DFT results

r2SCAN run on YScTaNbO8 (P2, no. 3), +2% strain applied along the [100] axis finished: energy relative to the unstrained cell = 2.654 meV/atom, uniaxial stress, positive in tension = 3.654 GPa